Calculated properties

alpha-quartz silicon(IV) oxide, complex formed by B at the Si position and a vacancy on the O sublattice, charge 0, spin 1/2, about C1 symmetry, nucleus: O with 2 Si at 1.61 to 1.62 Å, 1.62 Å from the atom with the most spin, the higher in isotropic coupling's size of 2 such by r2SCAN on HSE06 geometries => nuclear quadrupole coupling constant of ¹⁷O -5.25 MHz, net unpaired spin inside the atomic Voronoi polyhedron 0.057 electrons
amorphous InGaZnO4, O atom (neighbours Ga at 1.89 Å (which has 4 O), Zn at 1.95 Å (4 O), In at 2.30 Å (6 O), In at 2.50 Å (5 O); 3.98 Å from the defect) at an O vacancy (charge +2; the missing O was bonded to 3 In and 1 Zn; nearest metals In at 2.1 Å, Zn at 2.2 Å, In at 2.4 Å, In at 2.9 Å and Ga at 3.0 Å), 1 eV broadening, energy scale calibrated to ZnO's measured peak by r2SCAN with a full core hole (remark: not checked against measurements; a learned potential made the glass) => peak absorption cross section at the oxygen K edge (1st peak out of 3) 0.99 Mb, O K-edge absorption cross section at the 2nd of 3 peaks 0.76 Mb, σ$_{peak}$ (O K-edge XAS, peak 3 of 3) 0.65 Mb
Cu_Ir at the Σ3 (112)[1$\bar{1}$0] STGB in CsCl-type IrAl, one solute atom per 0.88 nm² by PBEsol (remark: not checked against measurements) => Rice-Wang change in work of separation per solute atom, solute at its most stable site on either fracture surface (negative if embrittling) -0.52 eV
RuCp2 adsorbed on TiN(111), with a full layer of NH in the places of the next N, coverage 1.08 per nm², intact by RPA@PBEsol//r2SCAN+rVV10 (remark: not checked against measurements; an idealized termination) => adsorption energy (negative if bound) -0.54 eV
reaction Ti(CH3)Cp2* → TiCp2* + CH3* on Si-terminated C54-TiSi2(111) by RPBE//rev-vdW-DF2 (remark: this method puts whole depositions too far uphill) => reaction energy relative to isolated adsorbed species, without coadsorbate interactions -0.30 eV
amorphous In-Ga mixed oxide with a molar In-to-Ga ratio of 1:1, O atom (bonded to 1 In and 2 Ga; 3.62 Å from the defect) at an O vacancy holding one H (charge -1; as H on metal; the missing O was bonded to 1 In and 2 Ga; nearest metals In at 1.5 Å, Ga at 1.7 Å, Ga at 2.7 Å, Ga at 3.5 Å and In at 3.7 Å) by HSE06 on r2SCAN geometries (remark: such values missed their lab check; a learned potential made the glass; metals trap two of the electrons, and in HSE06 such forms are almost never as stable as charge +1) => electric quadrupole coupling constant C_Q of the O-17 nucleus 5.75 MHz
amorphous TiO2 with 4.1 OH per nm², MoF6 adsorbed, 1.46 nm² cell by r2SCAN+rVV10 (remark: not checked against measurements; one patch of a glass that a learned potential made) => molecular adsorption energy, E(surface + molecule) − E(surface) − E(molecule) -1.05 eV
gaseous (CH3)2CHNHCH(CH2)CH3 by ωB97M-V//ωB97X-D3(BJ) (remark: not checked against measurements) => adiabatic electron affinity EA_ad 0.37 eV
gas-phase dissociative electron attachment e⁻ + SeH(OiPr) → SeH⁻ + OiPr by r2SCAN-D4//ωB97X-D3(BJ) (remark: not checked against measurements) => E$_{th}$ (thermochemical, 0 K) -0.07 eV
one Ca adatom on unsupported monolayer graphene bearing a divacancy in the 555-777 configuration, where it lands by r2SCAN+rVV10 => Q$_{B}$(Ca) 1.48 e, Hirshfeld-partitioned spin magnetization on Ca 0.00 Bohr magnetons, total magnetisation 0 Bohr magnetons, nearest-neighbour Ca–C distance 2.47 Å
gas-phase dissociative electron attachment e⁻ + ZnMeCl → ZnCl⁻ + CH3 by B2GP-PLYP-D3(BJ)//ωB97X-D3(BJ) (remark: not checked against measurements) => E$_{th}$ (thermochemical, 0 K) 1.02 eV
V_O in a-In-Ga-Zn-O (In:Ga:Zn = 1:2:1), 171-atom sample no. 2 by HSE06 + transition-state theory with r2SCAN prefactors (remark: a learned potential made the glass; not checked against measurements; corrected for the glass's own relaxation) => log10 of the defect diffusion coefficient in cm²/s for charge state +2 at 100 °C -18.8, log10 of the defect diffusion coefficient in cm²/s for charge state +2 at 200 °C -15.3, log10 of the defect diffusion coefficient in cm²/s for charge state +2 at 300 °C -13.2, log10 of the defect diffusion coefficient in cm²/s for charge state +2 at 400 °C -11.7
an isolated pair of neutral He and Br atoms, lowest electronic state found, relative to the separate atoms by scalar-relativistic PBE0 (remark: not checked against measurements) => interaction energy at a separation of 0.3 Å 594.9 eV, interaction energy at a separation of 0.35 Å 420.9 eV, interaction energy at a separation of 0.4 Å 310.0 eV, interaction energy at a separation of 0.45 Å 233.6 eV, interaction energy at a separation of 0.5 Å 177.7 eV, interaction energy at a separation of 0.6 Å 104.1 eV
S substituting for Co at the coincidence interface of Si-terminated CoSi2(111) with Ru(0001), substituting on the most open Co site, one solute atom per 0.86 nm², matched at 7:13 surface cells, rotated by 5.2°, Ru strained by 2% and 2% by r²SCAN (remark: not checked against measurements; an idealized interface, with no sites tried inside the Ru) => bulk-to-segregation-site energy difference for the solute, substitutional in bulk CoSi$_{2}$ as reference (negative = exothermic segregation) -0.40 eV
GaN, layered hexagonal, buckling suppressed by constraint, Sc dopant on 37.5% of cation sites, stress-free, one quasi-random Ga30Sc18N48 cell by HSE06 on r2SCAN+rVV10 geometries (remark: not checked against measurements) => ΔE relative to wurtzite 176.1 meV per formula unit
reaction SiCl2N(C(CH3)(NCH3))(CH3)* → Me-amd* + SiCl2* on Ni/Si-terminated NiSi(010) (axes b < a < c), Me-amd: N,N'-dimethylacetamidinate by optB88-vdW//rev-vdW-DF2 (remark: not checked against measurements) => reaction energy relative to isolated adsorbed species, without coadsorbate interactions -0.56 eV